Computed values

1. B1 HfC, uniaxial strain ∥ [110]: +1.5%: OFR2 atomic volume 12.4 Å³/atom
2. cubic CoAlSb (F-43m, no. 216): DFT (r2SCAN) atomic volume 16.6 Å³/atom